amorphous multicomponent oxide with In, Ga and Zn cations in a mole ratio of 4:1:1, O atom (bonded to 1 In, 1 Ga and 1 Zn; to 2 In, 1 Ga and 1 Zn without the defect; 1.93 Å from the defect) at an O vacancy with one H 3.2 Å away (charge -1; as H on metal; the missing O was bonded to 2 In, 1 Ga and 1 Zn; the metals nearest to the vacant site are Ga at 1.5 Å, In at 1.9 Å, In at 2.1 Å, Ga at 3.7 Å and In at 3.8 Å)
functional: LAK on r2SCAN geometries
remark: such values missed their lab check; a learned potential made the glass; it may ionize in a larger cell; metals trap two of the electrons, and in HSE06 such forms are almost never as stable as charge +1; includes a lasting rearrangement of the glass
¹⁷O NMR quadrupolar coupling parameter C_Q: 5.40 MHz

amorphous In-Ga-Zn oxide (In:Ga:Zn = 1:3:2), O atom (bonded to 1 In, 1 Ga and 1 Zn; 3.04 Å from the defect) at an O vacancy (charge +2; the missing O was bonded to 2 In, 1 Ga and 1 Zn; nearest metals Zn at 2.2 Å, In at 2.3 Å, In at 2.3 Å, Ga at 2.9 Å and Ga at 3.2 Å)
functional: LAK on r2SCAN geometries
remark: such values missed their lab check; a learned potential made the glass
¹⁷O NMR quadrupolar coupling parameter C_Q: 3.64 MHz

unsupported 8-cation-layer (011) slab cleaved from ferroelectric o-Hf₀.₅Zr₀.₅O₂ (Pca21), polar axis: c, ordering: alternate Hf and Zr planes, adsorbates: none
functional: one-shot HSE06 on r2SCAN+rVV10 orbitals and geometries
remark: this method missed its lab check; it may have no barrier to the lower form; only metastable; the k-mesh can miss a band edge
depth of the bulk valence band maximum below the vacuum level of the positive polar face: 6.13 eV
ionization energy (IE) from the bulk VBM at the face with negative polarization charge: 7.87 eV

C₂H₂* → 2 CH* on N-precovered, Si-terminated Mo₃Si(110) (11.8 N nm⁻²), lateral cell area: 1.35 nm²
functional: harmonic transition-state theory on optB88-vdW//rev-vdW-DF2
remark: the same calculation in rev-vdW-DF2 missed its lab check on clean surfaces' barriers; the layer has a lower arrangement that the search missed; the surface itself rearranges; the layer rearranges into a lower form than its reference; may include a further rebuilding of the surface; any barrier to entering the layer is left out
log10 of the unblocked reaction probability per gas-surface encounter at 300 °C (no blocking by the layer): 0.0

aqueous cleavage of the Si-O bond of the silicon oxynitride cluster model Si(NH₂)₂(OH)-OSiH₃ by HF₂⁻ with NH₄⁺, 3 more waters included explicitly, 1 mol dm⁻³ etchant with its components already associated, proceeds associatively
functional: PBE0-D3(BJ)/SMD//B3LYP-D4
remark: this method missed its lab check
free energy of adduct intermediate IM3 with respect to the isolated reactants at 25 °C: -60.6 kJ mol⁻¹
ΔG_TS4 relative to the sum of the isolated reactants (Si-O scission, T = 25 °C): 20.4 kJ mol⁻¹
relative Gibbs energy of the post-reaction complex (25 °C, separated reactants as zero): 0.5 kJ mol⁻¹

adsorbate-free W(110), surface W atom (bonded to H and 10 W; level with the adsorbate-free surface's top heavy atom; one of 3 alike) beside the adsorbed product of the step Me* → CH2* + H* (earlier: Me is adsorbed alone), coverage 0.88 × 10¹⁴ cm⁻²
functional: r2SCAN+rVV10
remark: the product may have lower forms
length of the W–H bond: 2.03 Å
d_min(W–W): 2.69 Å
maximum bond distance r_max(W–W): 3.18 Å

H₃PO₄-mediated Si–N bond cleavage in the SiF₃-NH₂ cluster model of SiN_x in water, associative attack at 1 molar etchant, with 3 more water molecules included explicitly
functional: r2SCAN-D4/SMD//B3LYP-D4
remark: this method missed its lab check
relative Gibbs energy of intermediate 1 (adduct, 25 °C, separated reactants = 0): 6.7 kJ mol⁻¹

titanium aluminide in P4/mmm, L1_0 phase compressed along [001] with lateral and shear stresses relaxed
functional: DFT (r2SCAN)
remark: past the first instability in r2SCAN
transverse strain ε_[100] under an applied compressive strain of 12%: 5.1 %
transverse strain ε_[100] under an applied compressive strain of 14%: 6.3 %

boron nitride in F4̄3m, gadolinium-for-boron substitution
functional: hybrid DFT (HSE06)
remark: not converged with the cell's size
zero-phonon line energy E_ZPL for capture of an electron by the defect with charge +1: 5.45 eV
lattice relaxation energy for electron capture by the +1 charge state: 0.65 eV
mean phonon energy ħω for electron capture at q = +1: 102 meV
classical barrier height Eb for radiationless electron capture at defect charge +1: 8.82 eV
luminescence peak if a centre of charge +1 captures an electron radiatively: 4.80 eV
PL band width W(300 K) for electron capture by the +1 state: 0.62 eV

aqueous conversion of [Pb(C4H3O6)(H2O)]⁻ (distorted seesaw, singlet, ligand bound by 1 alcohol O, 1 alcohol OH and 1 carboxyl O, protonated at coordinated alcohol O) to [Pb(C4H3O6)]⁻ (trigonal pyramidal, singlet, ligand bound by 1 alcohol O and 2 carboxyl O, protonated at alcohol O), balanced by liquid water; ligand, in any protonation state: L-tartrate
functional: LC-ωPBE-D3(BJ)/SMD//B3LYP-D4 with no outer waters
remark: not checked against measurements
standard Gibbs free energy change at 25 °C: -17.0 kJ mol⁻¹

Sn-doped AlAs (F-43m, 6.25% of Al sites substituted, 1.4×10²¹ cm⁻³), neutral dopants in a periodic supercell, undoped r2SCAN lattice parameters, without SOC
functional: DFT (r2SCAN)
remark: the same calculation in HSE06 missed its lab check
calculated Eg(doped) − Eg(undoped), taken between host-like band edges: -0.022 eV

aqueous cleavage of the Si-N bond of Si(OPO(OH)2)(OH)2-NHSiH3 (a cluster model of nitride in phosphoric acid) by water (helped by NH3), 3 added explicit waters, c(etchant) = 1 mol/L, associative path instead of the lowest path located
functional: LC-ωPBE-D3(BJ)/SMD//B3LYP-D4
remark: this method missed its lab check; ωB97M-V's Si-N barriers are far below those from measured etch rates
Gibbs free energy barrier at 25 °C (largest rise from the reactants or any preceding minimum): 59.7 kJ mol⁻¹

N,H-codoped polar orthorhombic ZrO₂ (Pca2_1) with N on 3.12% and H on 3.12% of the anion sites, uniform P → −P switching, O through the cation planes via Pbcm, unstressed Zr₃₂O₆₀N₂H₂ cell
functional: HSE06 on r2SCAN+rVV10 geometries
remark: not checked against measurements
polarization switching barrier: 165.6 meV per formula unit

silicon (100)-(2×1) surface whose dimers each carry one NH₂ and one H, with NH₂ always on the same side of the row, etch step (*Si)2(*SiH)Si(NH2) + HCl(g) → (*Si)2SiCl(NH2) + *SiH2 (HCl breaking the Si-Si dimer bond), 1.18 nm² slab model
functional: HSE06-D3(BJ)//r2SCAN+rVV10 with a ωB97M-V cluster correction
remark: not checked against measurements; a proton is already shared or passed in the adsorbed state
E_ads of the reactant (negative if bound): -0.88 eV

Te-substituted 2H-MoSe₂ (P63/mmc, 1% of Se replaced, N_Te = 3.2×10²⁰ cm⁻³), layered bulk, neutral dopants in a periodic supercell, undoped r2SCAN+rVV10 lattice parameters, without SOC
functional: r2SCAN on r2SCAN+rVV10 geometries
remark: not checked against measurements
number of itinerant carriers in the host bands per dopant: 0.00

amorphous multicomponent oxide with In, Ga and Zn cations in a mole ratio of 2:3:1, O atom (neighbours In at 2.06 Å (which has 6 O), In at 2.09 Å (4 O), In at 2.12 Å (6 O); 3.33 Å from the defect) at an O vacancy with one H 4.0 Å away (charge 0; as H on metal; the missing O was bonded to 2 In and 2 Ga; the metals nearest to the vacant site are In at 1.7 Å, Zn at 1.8 Å, Ga at 2.2 Å, Ga at 3.2 Å and Ga at 3.6 Å)
functional: LAK on r2SCAN geometries
remark: not checked against measurements; a learned potential made the glass; it may ionize in a larger cell; this form is never the stable one in HSE06
isotropic component of the ¹⁷O hyperfine tensor: -54.8 MHz
¹⁷O hyperfine principal value (smallest in magnitude): -44.9 MHz
intermediate-magnitude principal value of the ¹⁷O hyperfine tensor: -45.2 MHz
¹⁷O hyperfine tensor eigenvalue of greatest magnitude: -74.2 MHz

SiH₂I₂* dissociation into SiHI₂* and H* on the Si-terminated (112) surface of tetragonal MoSi₂ with 14.5 preadsorbed F atoms per nm², lateral cell area: 1.24 nm²
functional: harmonic transition-state theory on optB88-vdW//rev-vdW-DF2
remark: the same calculation in rev-vdW-DF2 missed its lab check on clean surfaces' barriers; the surface itself rearranges; an adsorbed state may be short-lived; the layer has a lower arrangement that the search missed; the layer rearranges into a higher form than its reference, and a lower one may exist; may include a further rebuilding of the surface
log10 of the forward rate constant in s⁻¹ at 200 °C: -0.9
log10 of the forward rate constant in s⁻¹ at 300 °C: 1.4
log10 of the forward rate constant in s⁻¹ at 400 °C: 3.1

Re_4 cluster on monolayer WS₂, minimum-energy configuration found, non-reacted with the surface
functional: r2SCAN+rVV10
remark: this method missed its lab check; the intact adatom is only metastable; rests on an intact structure that is metastable against reacting with the surface
energy gain per atom on clustering of isolated adatoms (positive if clustering is favourable): 2.95 eV

amorphous SiO2 with 4.1 F per nm², etch step (*O)SiF3 + *Si-F → *O-*Si + SiF4(g), where the two that stay were already bonded before the step (SiF4 leaving, with a neighbour's F; once the site has reacted with 1 HF), at the Si that starts bonded to F at 1.56, F at 1.57, F at 1.57 and O at 1.61 Å, whose 1.61 Å bond breaks, 1.45 nm² cell
functional: r2SCAN+rVV10
remark: one patch of a glass that a learned potential made; one site of one small amorphous model; the saddle covers only part of the step; the saddle may be that of another motion; the surface is metastable, as it has a lower form
zero-point energy correction to the activation energy: -0.04 eV

O/Ir(111) at θ = 1/4 ML, fcc hollow sites, (2×2), band of the O-H stretch of weakly hydrogen-bonded OH bonded to two Ir (one mode per cell) at the reacting site after the step RuCp2 → C10H9Ru* + H* (RuCp2 dissociates at a C-H bond of a ring), A_cell = 1.0 nm²
functional: DFT (PBEsol)
remark: such values missed their lab check in r2SCAN+rVV10; the product may have lower forms
harmonic frequency: 2943 cm^-1

ordered In₀.₇₅Al₀.₂₅As in P4̄3m, bromine-for-arsenic substitution, chemically ordered alloy
functional: DD-RSH-CAM + a hydrogenic model with r2SCAN's band mass
remark: spin-orbit coupling matters here, and is left out
ε(2+/+) − Ev: 1.13 eV
Ec − ε(2+/+): 0.02 eV
ε(+/0) − Ev: 1.15 eV
Ec − ε(+/0): 0.00 eV

epitaxial Al₀.₂₅Ga₀.₇₅N on GaN(0001) with no misfit strain relaxation, N atom (bonded to 1 Al at 1.90 Å and 3 Ga at 1.94 to 1.97 Å; 3.2 Å from the defect's centre; 1.6 Å into the Al0.25Ga0.75N from the interface at the N face (000-1) of GaN) at an N vacancy (charge +1; 1.6 Å into the Al0.25Ga0.75N from the interface at the N face (000-1) of GaN) in a stack
functional: PBEsol ΔSCF on HSE06 geometries
remark: atoms' shifts narrowly missed their lab check; one small model of the interface; the alloy is an ordered stand-in; includes this model's interface dipole
N 1s XPS peak shift towards higher binding energy from the mean peak position inside defect-free GaN: 0.23 eV
N 1s core-level shift in the initial-state approximation, relative to the average for atoms inside the GaN in the absence of the defect: 0.21 eV
screening part of ΔBE(N 1s) vs. avg. BE inside defect-free GaN: 0.02 eV

an extra Ir atom in organosilicate glass (SiCOH) with one methyl group to each Si, charge +1, mean over cells
functional: r2SCAN+rVV10 on r2SCAN geometries
remark: not checked against measurements; the glass is a bond-switching model; a saddle is unconfirmed; a lower path may be missing
activation barrier for moving 10 Å from the ground-state site: 2.64 eV

m-hafnia, complex of a barium-for-hafnium substitution and a nitrogen-for-oxygen substitution, charge +3, on the O site with 3 Hf at 2.04 to 2.14 Å, atom: N with 2 O at 1.26 to 1.29 Å, 2 Hf at 2.24 to 2.91 Å and 1 Ba at 2.82 Å, part of the defect
functional: DFT (r2SCAN)
ground-state q_Bader(N): 0.53 e